formula; space group; case; functional; remark; result
CSiTaTi; R3m; -; r²SCAN; -; "DOS near EF (about ±0.2 eV) 0.553 states/eV per atom; average band velocity magnitude at EF 4.632 10⁵ m/s"
AgAuTe; Cmcm; -4.5% uniaxial strain along [001]; GGA-PBE; -; V/N 25.6 Å^3/atom
O₈Si₂TaY; I4̄m2; -; GGA-PBE; -; "C13 129.4 GPa; C33 460.4 GPa; C44 90.19 GPa; isotropic Poisson ratio (VRH) 0.295; isotropic aggregate VP 7.652 km s⁻¹; isotropic aggregate VS 4.123 km s⁻¹"
CdIn2Se4; Aem2; -; r²SCAN; doubtful: it includes the strain energy of another functional's geometry; energy per atom referenced to the I4̄2m atomic arrangement 9.702 meV per atom